First-principles data

compound; space group; method; calculated smallest direct gap [eV]
alpha-niobium(IV) oxide; I4₁/a, #88; HSE06 hybrid DFT; 1.603